Computed values

At the rev-vdW-DF2 level, the band of the rock of CH3 bonded to N (the 2nd highest in wavenumber of 3 such; one mode per cell) at the reacting site after the step SiMe3(NMe2) → SiMe3* + NMe2* on adsorbate-free MgO(100) (1.4 nm² supercell) (remark: not checked against measurements; the product may have lower forms) shows an IR intensity per cell with the field normal to the surface of 9.1 km/mol.
According to RPBE at r2SCAN's lattice, the C_O–La_Hf pair in HfO2 (hafnia) (#29) (charge -1, at a 4-fold site of O, C1 symmetry, local vibrational mode: the only one, an asymmetric Hf-C-Hf stretch) (remark: its lab check passed, but had no case like this) has a harmonic frequency of 870 cm-1.
At the r2SCAN-D4//ωB97X-D3(BJ) level, the entrance-channel complex of the gas-phase Ru(OH)2F3 + H2O → Ru(OH)3F2 + HF protolysis (doublet state) (remark: not checked against measurements) shows an enthalpy change from the free reactants at 298 K of -55.2 kJ/mol.
At the rev-vdW-DF2 level, the band of the bend of SiH bonded to two Ge and Si (the lower in wavenumber of 2 such; one mode per cell) at the reacting site before the step H* + H* → H2(g) (at neighbouring atoms of two dimers in one row (Si-H and Si-H)) on otherwise clean Si0.25Ge0.75(001)-2×1 (2.5 nm² supercell) shows a harmonic vibrational frequency of 532 cm-1.
At the RPBE//r2SCAN+rVV10 level, the reaction Y* + 3 F* + 2 Si(CH3)3(OCH3)(g) → Y vacancy + YF(OCH3)2(g) + 2 SiF(CH3)3(g) at a top Y atom (originally bonded to 8 F) on (010) YF3 surface (surface unit cell of 1.66 nm²) (remark: r2SCAN+rVV10 missed its lab check on which materials etch) shows an overall energy of reaction per atom etched of 3.49 eV.
According to LAK on r2SCAN geometries, α-Ga2O3 (R-3c) with Hf on 3.12% of the Ga sites (1.3×10²¹ cm⁻³) (periodic array of neutral dopants, at the undoped r2SCAN lattice, no spin-orbit coupling) (remark: the same calculation in HSE06 missed its lab check) has a calculated band-gap change ΔE_g for jellium electron doping of the pure host to the same carrier concentration of -0.014 eV, an optical effective mass for the same electron doping modelled by a uniform neutralising background instead of dopants of 0.438 m₀ and an unscreened ħω_p (undoped host, same electron count, jellium background) of 2.02 eV.
At the PBEsol level, the band of the Mo-Cl stretch of Cl bonded to Mo (one mode per cell) at the reacting site after the step MoO2Cl2 → MoO2Cl* + Cl* on bare cubic bixbyite In2O3(111) (1.8 nm² supercell) (remark: not checked against measurements; other bonds also changed, which the equation doesn't show; the product may have lower forms) shows an IR intensity per cell with the field normal to the surface of 65 km/mol.
According to ωB97X-D3(BJ), the gas-phase oxidative addition Mo(CH2CHCHCH2)2 + HCl → MoH(CH2CHCHCH2)2Cl (remark: a species has a lower, rearranged form) has a reaction entropy ΔS_r (298 K, 1 bar) of -166.7 J/(mol K) and a ZPE contribution to the enthalpy of reaction of 19.3 kJ/mol.
According to optB86b-vdW on r2SCAN geometries, Mn_Nb in NbSi2 (niobium disilicide) (#180) has a local magnetic moment on Mn of 1.25 Bohr magnetons.
At the r2SCAN-D4/SMD//B3LYP-D4 level, the aqueous cleavage of the B-O bond of BF2-OSi(OH)3 (a cluster model of borosilicate glass) by F⁻ with NH4⁺ (associative route in 1 M pre-associated etchant with 3 extra explicit solvent waters) (remark: this method missed its lab check) shows a ΔG‡ at 25 °C (maximum rise in G from the reactants or any prior on- or off-path minimum) of 99.1 kJ/mol and a log10 k (Eyring, per bond, k in s⁻¹, 25 °C, 1 M preassociated etchant) of -4.6.
At the HSE06 level, the Ca_Al–Zr_Al pair in alpha-aluminum oxide (#167) (charge -1, spin 1/2, about C3 symmetry, nucleus: O with 3 Al at 1.82 to 1.97 Å and 1 Zr at 2.08 Å, 2.08 Å from the atom with the most spin, mean of 3 alike) shows an isotropic ¹⁷O hyperfine constant A_iso of 0.78 MHz, an anisotropic part b of the ¹⁷O hyperfine interaction (A∥ = a_iso + 2b) of -2.90 MHz, a site spin magnetisation (Voronoi-cell integration) of 0.037 electrons and an integrated p spin density inside the atomic PAW sphere of 0.006 electrons.
According to BEEF-vdW on rev-vdW-DF2 geometries, an ordered monolayer of the phosphonic acid C6H6F9O3P (R-PO(OH)2 → RPO3H* + ½ H2, R = 1H,1H,2H,2H-perfluorohexyl) on clean Cu(100) (remark: this kind of calculation missed its lab check) has a coverage Γ of lowest E per molecule (tested at 2.25, 2.63 and 3.16) of 3.16 molecules/nm².
At the rev-vdW-DF2 level, the reaction Si3H8* + Cl* → SiH3SiH2SiH2* + HCl* on Ni-terminated δ-Ni2Si(100) (axes b < a < c) precovered with 5.7 Cl per nm² (1.05 nm² surface supercell) (remark: the barrier may be too high, as the path starts above the reactants' lowest state; the layer rearranges into a higher form than its reference, and a lower one may exist; close to its periodic image, so may depend on the cell's size) shows a TS Si···H distance (bond cleavage) of 2.20 Å, a H-Cl bond length in the transition state (forming bond) of 1.48 Å, a magnitude of the imaginary vibrational wavenumber at the saddle point, slab kept rigid of 243 cm-1, a net atomic Bader charges summed over the adsorbate in the transition state of 0.13 e and a zero-point vibrational energy correction to the forward reaction barrier of -0.09 eV.
According to ωB97M-V/SMD//B3LYP-D4 with no outer waters, the aqueous conversion of [Hg(C2H4NO2)(OH)(H2O)] (distorted seesaw, singlet, ligand bound by 1 amine N and 1 carboxyl O) to [Hg(C2H4NO2)(OH)] (T-shaped, singlet, ligand bound by 1 amine N and 1 carboxyl O) (balanced by liquid water; ligand, in any protonation state: glycinate) (remark: not checked against measurements) has a change in standard Gibbs free energy at 25 °C of -3.1 kJ/mol.
According to DD-r2SCAN + one-dimensional multiphonon theory with HSE06 coupling, the Ag_Zn–V_O pair in wurtzite zinc oxide (spin magnetic moments of 1 and 0 μB in charge states +2 and +1, respectively) (remark: the carrier changes its orbital on the way; from an extrapolated curve; such values missed their lab check badly, and real capture can be far faster) has a direct NMP hole capture cross section, 300 K, charge state +1 of 5.7e-18 cm².
At the r2SCAN+rVV10 level, the reaction Si-O + NH3 → Si-NH2 + H-O of one molecule with one Si-O bond in amorphous-phase La2Si2O7 (at one 1.64 Å bond picked for a low product, with the attacked Si bonded to 4 O, and the leaving O to 1 Si and 2 La at angles of 86° and 165° to the bond, in the product) (remark: a learned potential made the glass; other bonds change too) shows a separation between the Si under attack and the departing O of 3.76 Å, a Si–N distance (attacked atom to the molecule's N) of 1.76 Å, a N(molecule)–H(transferred) distance of 3.57 Å and a leaving O–transferred H separation of 0.98 Å.
At the B3LYP-D4/C-PCM level, the first intermediate in the aqueous cleavage of the Si-Si bond of Si(OH)3-SiH2PH2 (a cluster model of phosphorus-doped silicon) by OH⁻ (3 further explicit waters, etchant at 1 mol/L, associative path; at this point: adduct) shows a Si(central)–Si(leaving) bond length of 2.366 Å.
At the LDA on r2SCAN+rVV10 geometries level, an unsupported 6-cation-layer slab model of the rutile (P42/mnm) GeO2 (101) surface (2×1 periodicity, 2 × (oxygen exchanged for NH) on each of the two faces per 46 Å² cell) (remark: not checked against measurements; sensitive to the arrangement of H) shows an absolute vacuum-level difference between the two surfaces of 0.00 eV.
At the r2SCAN level, Au-for-W substitution in amorphous Ta40W35Si25 (mean value over the sites sampled) (remark: not checked against measurements; a learned potential made the glass; only 2 sites gave a value) shows an E_f of the substitutional defect relative to bulk Au and bulk W of 0.36 eV.
At the LDA on r2SCAN+rVV10 geometries level, a free-standing (001) slab of monoclinic (P21/c) HfO2 with 6 cation layers (2 × 1 lateral supercell, no passivation, Mg_Hf ×1 and V_O ×1 per 53 Å² cell, dopants in the mid-slab layers) (remark: not checked against measurements) shows a ΔE_sol for host + rock-salt MgO → Mg-doped host + monoclinic HfO2 of 2.158 eV per Mg and an absolute change in vacuum-level offset upon doping of 0.58 eV.
At the PBEsol on HSE06 geometries level, the Nb_Zr–V_O pair in m-zirconium dioxide (charge 0, spin 1/2, on the O site with 4 Zr at a mean 2.21 Å, about C1 symmetry, nucleus: Zr with 7 O at 2.05 to 2.27 Å, 3.57 Å from the atom with the most spin) shows a site spin magnetisation (Voronoi-cell integration) of 0.006 electrons.
At the RPBE//r2SCAN+rVV10 level, the etch step *RuO2F + *F → RuO2F2(g) (the Ru is an adatom, and takes F from the terrace) on Ru(10-10) whose terrace holds 1.1 F atoms per nm² (surface unit cell of 0.92 nm²) (remark: not checked against measurements; a higher saddle may lie on the way; its electronic state is in doubt; r2SCAN+rVV10's magnetism here may be an artefact) shows a barrier for the reverse step, starting from the adsorbed products of 0.15 eV.
According to harmonic transition-state theory on rev-vdW-DF2, the reaction Al(C2H5)3* → Al(C2H5)2* + C2H5* on Al-terminated γ-TiAl(110) precovered with 2.9 CH3CH(CH3)O per nm² (1.37 nm² surface supercell) (remark: this method missed its lab check on clean surfaces' barriers; it may split as it lands; the saddle has no imaginary mode on a rigid slab; may be too fast, as any rise to the separated fragments isn't counted) has a log₁₀ of the forward rate constant k_f (s⁻¹) at 200 °C of 9.9, a log₁₀ of the forward rate constant k_f (s⁻¹) at 300 °C of 10.2 and a log₁₀ of the forward rate constant k_f (s⁻¹) at 400 °C of 10.3.
At the HSE06 level, O on Se's site next to interstitial H in 2H-WSe2 (P63/mmc) (2H polytype, at the measured lattice, charge 0, C3v symmetry, local vibrational mode: the highest of 4, mainly a stretch of O-H) shows a harmonic vibrational frequency (72-site supercell, single k-point) of 3344 cm-1.